Computed values

When a freestanding (201)-oriented antipolar Pbca ZrO2 thin film with a thickness of 8 cation layers (indexed on a 10.1 × 5.3 × 5.1 Å cell, with 6 H2O taken up on each face per 75 Å² cell) is calculated with PBEsol on r2SCAN+rVV10 geometries (remark: the same calculation in r2SCAN+rVV10 missed its lab check), the surface energy (mean of both faces, relative to the crystal and free H2O at 0 K) is -0.20 J/m² and the energy change from the bare film (per H2O taken up, negative if favorable) is -1.288 eV. When free-standing TiO2(100) (α-PbO2-type parent phase, Pbcn, No. 60, thickness of 6 cation layers) (indexed on a 4.5 × 5.5 × 4.9 Å cell, with 1 H2O taken up on each face per 27 Å² cell) is calculated with LDA on r2SCAN+rVV10 geometries (remark: the same calculation in r2SCAN+rVV10 missed its lab check), the surface energy (mean of both faces, relative to the crystal and free H2O at 0 K) is 0.47 J/m² and the energy change from the bare film (per H2O taken up, negative if favorable) is -1.738 eV.